Task: estimate the HSE06 result for cubic PtSnTe(1 1 0) surface (P2₁3, cubic) (a half layer of Te termination above Pt₂SnTe, from the bulk band edges).
Answer: electron affinity 4.82 eV

Task: estimate the r2SCAN result for LaY7O12 (I212121).
Answer: energy above hull 13 meV/atom, cohesive energy 7.18 eV/atom and density 5.16 g/cm³

Task: estimate the HSE06 result for Teᵢ in trigonal SrGeTeO₆ (P312, trigonal).
Answer: transition level above valence band (+4/+3) 2.00 eV, transition level below conduction band (+4/+3) 3.13 eV, transition level above valence band (+3/+2) 2.09 eV, transition level below conduction band (+3/+2) 3.04 eV, transition level above valence band (+2/+1) 3.17 eV and transition level below conduction band (+2/+1) 1.96 eV

Task: estimate the r2SCAN with HSE06 band edges result for Sᵢ in olivine-type Mg₂SnS₄ (defect formation energy minimized over growth conditions) (remark: further charges may be stable).
Answer: formation energy with Fermi level at valence band top (charge +2) -0.44 eV, formation energy with Fermi level at valence band top (charge +1) 0.55 eV, formation energy with Fermi level at valence band top (charge 0) 1.45 eV, formation energy with Fermi level at valence band top (charge -1) 4.35 eV and formation energy with Fermi level at valence band top (charge -2) 7.36 eV

Task: estimate the HSE06 result for Mn_{Ga} in trigonal Sr₃Ga₃SbSi₂O₁₄ (P321, trigonal).
Answer: transition level above valence band (-1/-3) 5.49 eV and transition level below conduction band (-1/-3) 0.02 eV

Task: estimate the HSE06 result for monoclinic Sr₆Sc₂Al₄O₁₅(1 0 0) surface (C2, monoclinic) (O termination above O and SrScO, from the bulk band edges).
Answer: electron affinity 1.25 eV

Task: estimate the r2SCAN result for a neutral Zn vacancy in B2 MnZn (Pm-3m) (Zn-rich).
Answer: formation energy 1.20 eV

Q: What does r2SCAN give for monoclinic Ba₃Zn₄Si₂(1 0 0) surface (C2/m, monoclinic) (a half layer of Ba termination above Zn and Si)?
A: The outer atoms move out from slab middle (Ba) is -0.01 Å.

Task: estimate the r2SCAN result for monoclinic Ni₇Si₈(0 0 1) surface (P2/m, monoclinic) (Si termination above Ni, Ni, Si, Si and 2 Ni).
Answer: work function 4.68 eV

Q: What does r2SCAN+rVV10 with HSE06 band edges give for Hᵢ in monoclinic Ag₂In₂SeS₃ (C2, monoclinic) (defect formation energy minimized over growth conditions)?
A: The formation energy with Fermi level at valence band top (charge +1) is 0.41 eV, the formation energy with Fermi level at valence band top (charge 0) is 1.74 eV and the formation energy with Fermi level at valence band top (charge -1) is 3.24 eV.

Q: What does r2SCAN+rVV10 with HSE06 band edges give for Sb_{Ge} in orthorhombic germanium diselenide (Fdd2, orthorhombic) (Wyckoff position 16b at (0.12, 0.14, -0.02), most favourable chemical potential limit for the defect)?
A: The formation energy with Fermi level in mid gap is 1.08 eV.

Task: estimate the HSE06 result for orthorhombic Cu₂SiSe₃(1 0 0) surface (Cmc2₁, orthorhombic) (CuSe termination above SiSe, from the bulk band edges).
Answer: electron affinity 3.66 eV

Task: estimate the r2SCAN result for N on C's site next to Si on C's site in 4H-SiC (P63mc).
Answer: lowest energy found relative to the nearest pair (charge +1, 4.35 Å apart) 0.07 eV and lowest energy found relative to the nearest pair (charge +1, 4.36 Å apart) 0.07 eV

Q: What does r2SCAN with HSE06 band edges give for In_{Ge} in α-germanium?
A: The unpaired electrons (charge 0) is 1 and the unpaired electrons (charge -1) is 0.00.

Task: estimate the HSE06 result for hexagonal La₅Si₃O₁₃(101̄0) surface (P6₃/m, hexagonal) (a half layer of O termination above La, from the bulk band edges).
Answer: ionization potential 2.05 eV

Task: estimate the r2SCAN result for neutral V_{As} in tetragonal SrCo₂As₂ (I4/mmm, tetragonal) (arsenic chemical potential at its upper limit).
Answer: unrelaxed formation energy 3.39 eV and change of net moment 0.0 μB